Calculated properties

intermetallic CePdHg (space group P-62m)
functional: DFT (r2SCAN)
formation energy per atom: -0.72 eV per atom